First-principles data

- clean Pt(111) surface, bis(cyclopentadienyl)dihydridomolybdenum adsorbed, lateral cell area: 1.07 nm²: r2SCAN+rVV10 (remark: its electronic state is in doubt; the adsorbed molecule has a nearly broken bond) minimum Mo(molecule)–Pt(surface) distance 2.51 Å, minimum C(molecule)–Pt(surface) distance 2.09 Å, minimum H(molecule)–Pt(surface) distance 1.75 Å, relative lengthening of the molecule's most elongated Mo-C bond upon adsorption 95 %, Bader charge of the adsorbate 0.73 e